DFT results

| Formula | Space group | Case | Functional | Average volume per atom [A^3/atom] |
|---|---|---|---|---|
| Cr$_3$SiO$_8$ | Pmmm, orthorhombic | uniaxial strain ∥ [001]: +2.4% | PBE | 9.4 |
| In$_3$P$_2$As | P3m1, trigonal | - | GFN1-xTB (tight binding) | 27.0 |